DFT results

- defect chalcopyrite CdGa$_2$Te$_4$: r²SCAN clamped-ion permittivity ε$_∞$ computed with the r2SCAN functional 8.70
- monoclinic Pb$_7$BeSn$_8$Te$_{16}$ in No. 8: HSEsol ρ 7.16 g/cc, energy above the convex hull of competing phases 38 meV per atom
- orthorhombic Nb$_2$W in No. 69, NSP calculation: r²SCAN enthalpy of formation -0.02 eV/atom
- Dy2NiSb4 in P-4m2, (103) surface, no spin: r2SCAN+rVV10 surface energy 1.12 J m-2
- monoclinic GePN$_3$ in No. 9: HSE06 average volume per atom 12.0 Å3/atom
- CaHfSi2O7 in C2: HSE06 theoretical lowest direct bandgap 6.93 eV, theoretical electronic band gap E$_g$ with SOC included 6.93 eV, ρ 4.73 g/cc, energy above the convex hull of competing phases -3 meV per atom
- monoclinic Bi$_3$AlS$_6$ in No. 11: r2SCAN+rVV10 B$_0$ 26 GPa
- La8Ir8O23(CO) in P1, no spin: r²SCAN enthalpy of formation -2.09 eV/atom
- rhombohedral MgCdPo$_2$ in No. 160: r2SCAN+rVV10 total magnetic moment per atom 0.00 μ_B/atom
- monoclinic AgZnGaSe$_3$ in No. 8: r²SCAN ρ 5.49 g/cc, energy above the convex hull of competing phases 21 meV per atom, cohesive energy per atom 3.08 eV/atom
- BiMg2O4 in Fd-3m, (100) surface: r²SCAN surface energy 1.04 J m-2
- Ti4Co4Ge7 in I4/mmm, (110) surface, slab: large: r²SCAN E$_{ads}$ of OH (r2SCAN) -0.79 eV